DFT results

crystal  symmetry  theory  colour parameter L*  CIELAB red-green coordinate a*  b* coordinate in CIELAB colour space  colour coordinate C* (CIELAB)
Ni3Ru2Ir4  C2/m  r2SCAN meta-GGA  90  0.00  1  1